Simulation summary

1. model 2 of the a-HfO2/a-SiO2 interface with a nearby O vacancy and added H, at a depth of 0.3 Å in amorphous HfO2 from interface 1: DFT-r2SCAN (remark: one site in one model; a lower structure may be missing; not checked against measurements) binding energy (positive if bound) relative to interstitial H 3.9 Å into the amorphous SiO2 (Fermi level at mid-gap of amorphous HfO2) 0.59 eV
2. gaseous CuCp(py), name: (cyclopentadienyl)(pyridine)copper: G0W0@ωB97X-D3(BJ)//ωB97X-D3(BJ) (remark: not checked against measurements) binding energy of occupied level 7 (counted from the highest, with levels of like energy grouped) 11.4 eV, binding energy of occupied level 8 (counted from the highest, with levels of like energy grouped) 11.9 eV, binding energy of occupied level 9 (counted from the highest, with levels of like energy grouped) 11.9 eV, binding energy of occupied level 10 (counted from the highest, with levels of like energy grouped) 12.5 eV, binding energy of occupied level 11 (counted from the highest, with levels of like energy grouped) 12.6 eV, binding energy of occupied level 12 (counted from the highest, with levels of like energy grouped) 13.8 eV
3. Ge4Se3S [P-1], Cd on Ge's site, an ordered alloy, on the 2i site with 1 S + 2 Se neighbours at a mean 2.53 Å, with the pure elements as reservoirs: r²SCAN+rVV10 with HSE06 band edges (remark: not checked against measurements) formation energy with Fermi level in mid gap -0.44 eV, most stable charge with Fermi level in mid gap 0.00 e
4. hydroxylated monoclinic HfO2(-111), with 2.3 terminal OH and 2.3 bridging OH per nm², surface O atom (bonded to 2 H and Hf; 0.2 Å above the adsorbate-free surface's top heavy atom) beside intact adsorbed TiI4, coverage 0.76 per nm²: r²SCAN+rVV10 (remark: a bond of the surface opens) bond length O-H 0.97 Å, bond length O-Hf 2.25 Å
5. borophosphosilicate glass with three B and two P to 14 Si (modelled as Si28B6P4O75), reaction Si-O + HBr → Si-Br + H-O of one molecule with one Si-O bond, lowest found in a search over such bonds: PBE0-D3(BJ) on r²SCAN+rVV10 geometries (remark: the same calculation in r2SCAN+rVV10 missed its lab check on reaction energies; the glass is a bond-switching model) reaction energy (from the free gas and the empty glass, negative if favourable) -0.22 eV
6. amorphous In2O3 (a-In2O3), In atom (bonded to 6 O at 2.06 to 2.30 Å), defect-free, melt-quenched sample 6: HSE06 on r²SCAN geometries (remark: such values missed their lab check, which had only other elements; a learned potential made the glass) quadrupole coupling C_Q of ¹¹⁵In 153 MHz
7. one additional C atom incorporated in an amorphous Ir45Ta55 matrix, in one cell, at the highest saddle of the easiest endless path, with nearby atoms Ta 2.05, Ir 2.06, Ta 2.08, Ta 2.16 Å away: DFT-r2SCAN (remark: a learned potential made the glass) Bader charge of C -1.32 e, rough partial volume of C 6.9 Å³, largest displacement of a host atom (one of Ta) 0.33 Å
8. GaAs (gallium arsenide), Ir_{Ga} defect, q = +1, 1 unpaired spin, defect density 1e20 cm⁻³, without phonon-carrier scattering: PBEsol (partly with r²SCAN force constants) + T-matrix and Boltzmann transport (remark: the same calculation in r2SCAN missed its lab check on dopants that give free carriers; the defect's scattering is probably a little low; leaves out scattering by the defect's spin or reorientation; rough, as its electronic state depends on the k-points) lattice thermal conductivity at 300 K (free paths limited by boundaries to 20 nm) 4.39 W/(m K), lattice thermal conductivity at 300 K (free paths limited by boundaries to 100 nm) 7.41 W/(m K), lattice thermal conductivity at 300 K (free paths limited by boundaries to 1000 nm) 10.6 W/(m K)
9. InAl3As4 (indium aluminum arsenide) [P-43m, no. 215], Ca_{Al} defect, chemically ordered alloy: DD-RSH-CAM (remark: a further charge may be stable; this method missed its lab check) highest stable charge 0.00 e, lowest stable charge -1 e
10. splitting of surface-bound CH3OH into surface-bound CH3O and one hydrogen adatom on rhodium (111) precovered with methylcyclopentadienyl at an areal density of 1.9 nm⁻², A = 1.57 nm²: harmonic transition-state theory on rev-vdW-DF2 (remark: this method missed its lab check on clean surfaces' barriers) log10 of the forward rate constant in s⁻¹ (200 °C) 6.7, log10 of the forward rate constant in s⁻¹ (300 °C) 7.5, log10 of the forward rate constant in s⁻¹ (400 °C) 8.1, log10 of the backward rate constant in s⁻¹ (300 °C, per site at unit coverages) 7.0
11. reaction Ni(iPr-amd)2(g) + 5/2 [AlH(CH3)2]2(g) → NiAl3(s) + 2 Al(iPr-amd)(CH3)2(g) + CH3(g) + 5 CH4(g), iPr-amd: N,N'-diisopropylacetamidinate: r²SCAN+rVV10//rev-vdW-DF2 (remark: this method missed its lab check, putting depositions too far uphill) electronic reaction energy -6.25 eV, reaction free energy with each gas at 1 bar (200 °C) -8.46 eV, reaction free energy with each gas at 1 bar (300 °C) -8.95 eV, reaction free energy with each gas at 1 bar (400 °C) -9.43 eV
12. fluorite CaF2, S_{i} defect, in the energetically most favorable arrangement on its migration route: DFT-r2SCAN (remark: a rival form or path lies close; not checked against measurements) relaxation volume (charge +2, Fermi level at the valence band top) 28.7 Å³, relaxation volume (charge +2, Fermi level at the conduction band bottom) 50.3 Å³